Simulation summary

Calculations on the Al2PAs(110) surface (No. 122) (9.8 Å film) with LDA yield an ionization potential of 5.7 eV.

Calculations on the (010) surface of VMoO5 (Cm) (3.7 Å film) with r2SCAN yield an ionization potential of 5.9 eV.

With PBEsol+U, we obtain for a (001) slab of NiWO4 (nickel(II) tungstate) (No. 14) (5.0 Å film) an ionization potential of 6.8 eV.

Calculations on the CdZn4Se4Te(010) surface (No. 44) (8.2 Å film) with r2SCAN yield an ionization potential of 5.2 eV.

Calculations on a two-dimensional (2D) nanosheet of WSTe (No. 160) (1 layer) with rVV10 (remark: doubtful) yield an ionization potential of 5.8 eV.

Calculations on the (001) surface of CsVSe2 (C2/c) (10.6 Å film) with r2SCAN+D3(BJ)-ATM yield an ionization potential of 4.0 eV.

Calculations on a two-dimensional (2D) nanosheet of WMoS3Se (No. 6) (1 layer) with PBE0@PBE (remark: doubtful) yield an ionization potential of 6.4 eV.

Calculations on a (001) slab of GaP (gallium(III) phosphide) (No. 136) (7.7 Å film) with TPSS yield an ionization potential of 5.5 eV. When GaP (F-43m) is measured, the ionisation energy is 5.83 eV (photothreshold).